[GW (G₀W₀@r2SCAN)] Fe₂PbS₄ [I4/m]: theoretical direct band gap = 1.802 eV
[r2SCAN meta-GGA] LaSe₂ [Immm], +2.25% biaxial strain in the (010) plane: theoretical direct band gap = 1.692 eV